{"compound": "CdMnSe2", "space_group": "R3m", "method": "PW91", "V/N [Å³/atom]": 27.7}
{"compound": "In₆N₅P", "space_group": "No. 8", "method": "PBE", "V/N [Å³/atom]": 17.6}